Simulation summary

| compound | symmetry | case | theory | remark | result |
|---|---|---|---|---|---|
| Ti7CuAl6 | P2/m | Mo substituting for Ti (site 2 of 4), 1 in 14 | HSE | - | DOS near E_F (about ±0.4 eV) 0.591 states/eV per atom |
| Hf2ZrNi2Si3 | #12 | palladium replacing nickel (site 1 of 2), 1-in-12 replacement | r²SCAN | - | DOS near E_F (about ±0.4 eV) 0.484 states/eV per atom |
| Ba5Ga | #123 | strontium replacing barium (site 2 of 3), 1-in-20 replacement | HSE | - | DOS near E_F (about ±0.4 eV) 1.157 states/eV per atom |
| Hf2Mo3Cr | #166 | neutral antisite molybdenum on the chromium sublattice, supercell size: 24 atoms | HSE | - | DOS near E_F (about ±0.4 eV) 0.437 states/eV per atom |
| AuCu3Sn4 | #164 | neutral antisite copper on the gold sublattice, supercell size: 48 atoms | r2SCAN+SOC | - | DOS near E_F (about ±0.4 eV) 0.324 states/eV per atom |
| L12 TaRh3 | #221 | - | optB88-vdW | - | DOS near E_F (about ±0.4 eV) 0.642 states/eV per atom |
| Pt2Cu3 | #84 | neutral vacancy on the copper sublattice (next to 6 Cu and 6 Pt), supercell size: 40 atoms | v2-sregTM | - | DOS near E_F (about ±0.4 eV) 0.659 states/eV per atom |
| Pd2CuIn4 | #166 | neutral antisite copper on the palladium sublattice, supercell size: 28 atoms | optPBE-vdW | - | DOS near E_F (about ±0.4 eV) 0.423 states/eV per atom |
| HfTi2TaN4 | #25 | - | MS2 | - | DOS near E_F (about ±0.4 eV) 0.399 states/eV per atom |
| AuZnPd2In2 | #8 | - | r²SCAN | - | DOS near E_F (about ±0.4 eV) 0.253 states/eV per atom |
| Sn5Ge6C | Cm | neutral C interstitial, 36-atom cell | BEEF-vdW | - | DOS near E_F (about ±0.4 eV) 0.126 states/eV per atom |
| La6Rh2CoAu | #146 | - | HSE | - | DOS near E_F (about ±0.4 eV) 0.684 states/eV per atom |
| CaMnIrGe2 | I-4m2 | - | HSE | - | DOS near E_F (about ±0.4 eV) 0.339 states/eV per atom; spin polarization P close to the Fermi level 17.40 %; maximum local spin moment 4.010 Bohr magnetons |
| Cs2PdAuO4 | Amm2 | neutral Pd interstitial, 32-atom cell | GGA-PBEsol | - | DOS near E_F (about ±0.4 eV) 0.452 states/eV per atom |
| MgYAg6 | #12 | lead replacing silver (next to 8 Ag, 3 Mg and 1 Y), doped with 4.17% lead | r²SCAN | - | DOS near E_F (about ±0.4 eV) 0.352 states/eV per atom |
| Ta7WC4 | #6 | neutral vacancy on the tantalum sublattice (site 3 of 7), supercell size: 24 atoms | GGA-PBEsol | - | DOS near E_F (about ±0.4 eV) 0.418 states/eV per atom |
| Cr2B | I4/mcm | O substituting for B, 12.5% O | DFT-LDA | - | DOS near E_F (about ±0.4 eV) 0.881 states/eV per atom |
| Mg3AgIn12 | #123 | gallium replacing indium (site 2 of 5), doped with 4.17% gallium | HSE | - | DOS near E_F (about ±0.4 eV) 0.377 states/eV per atom |
| Sr2AuZn3 | #69 | - | HISS | - | DOS near E_F (about ±0.4 eV) 0.510 states/eV per atom |
| Y2PdAs2 | #186 | platinum replacing palladium, 1-in-8 replacement | AM05 | doubtful | DOS near E_F (about ±0.4 eV) 0.243 states/eV per atom |
| Ti2Ru | Cmcm | neutral Ti-on-Ru antisite, 36-atom cell | r2SCAN+D3(BJ)-ATM | - | DOS near E_F (about ±0.4 eV) 0.790 states/eV per atom |
| VSnS3Te | #156 | neutral vacancy on the vanadium sublattice, supercell size: 24 atoms | DFT-LDA | - | DOS near E_F (about ±0.4 eV) 0.517 states/eV per atom; net μ_spin per cell 0.000 Bohr magnetons; maximum local spin moment 0.000 Bohr magnetons |
| BaLaCuO4 | I4mm | neutral Cu vacancy, 35-atom cell | SOGGA | - | DOS near E_F (about ±0.4 eV) 0.311 states/eV per atom |
| Ca2LaZn2Ga2 | #166 | neutral antisite gallium on the zinc sublattice, supercell size: 28 atoms | optPBE-vdW | - | DOS near E_F (about ±0.4 eV) 0.595 states/eV per atom |
| Hf2ZrCr2N5 | R-3m | neutral N interstitial, 40-atom cell | r2SCAN+rVV10 | - | DOS near E_F (about ±0.4 eV) 0.228 states/eV per atom; spin polarization P close to the Fermi level -11.99 %; net μ_spin per cell 21.57 Bohr magnetons; maximum local spin moment 2.506 Bohr magnetons |
| CaNbSi2O7 | #5 | neutral vacancy on the silicon sublattice, supercell size: 33 atoms | r2SCAN+D3(BJ)-ATM | - | DOS near E_F (about ±0.4 eV) 0.320 states/eV per atom |
| Ta3Ni | #223 | - | TPSS | - | DOS near E_F (about ±0.4 eV) 1.003 states/eV per atom |
| Hf3Ti3Ge2Si | #157 | neutral vacancy on the titanium sublattice, supercell size: 27 atoms | mBEEF | - | DOS near E_F (about ±0.4 eV) 0.757 states/eV per atom |
| Ca3CoIn3Sn2 | #189 | - | HSEsol | - | DOS near E_F (about ±0.4 eV) 0.252 states/eV per atom |
| ScAgGa | #157 | platinum replacing silver (next to 3 Ga and 6 Sc), 1-in-9 replacement | BEEF-vdW | - | DOS near E_F (about ±0.4 eV) 0.554 states/eV per atom |
| La2AuGa7 | #115 | neutral antisite gallium on the lanthanum sublattice, supercell size: 30 atoms | GGA-PBEsol | - | DOS near E_F (about ±0.4 eV) 0.319 states/eV per atom |
| BaCaZn | #123 | strontium replacing barium, doped with 12.5% strontium | DFT-LDA | - | DOS near E_F (about ±0.4 eV) 0.841 states/eV per atom |